Computed values

[r²SCAN+rVV10] bare monoclinic ZrO2(001), surface Zr atom (bonded to 4 O, and to 2 O of the adsorbate; 0.8 Å below the adsorbate-free surface's top heavy atom) beside reacted acetylacetone (enol) (split into C5H7O2 (on Zr) and H (on O)), coverage 0.93 per nm² (remark: the surface is metastable, as it has a lower form; other products may be lower): shortest bond length Zr-O = 1.93 Å, longest bond length Zr-O = 2.21 Å, shortest bond length Zr-O (to the adsorbate) = 2.17 Å, longest bond length Zr-O (to the adsorbate) = 2.23 Å